Computed values

m-HfO$_{2}$, N$_{O}$–Ta$_{Hf}$ pair, O site type: 3 × Hf at mean 2.08 Å, spin polarization 1 μB at q = +3 and 0 μB at q = +2, metastable minimum used for q = +3 by r²SCAN (remark: one charge is never the lowest (negative U); the pair isn't bound at some charges; this method missed its lab check) -> ε(3+/2+) − E$_{v}$ 0.60 eV, E$_{c}$ − ε(3+/2+) 3.99 eV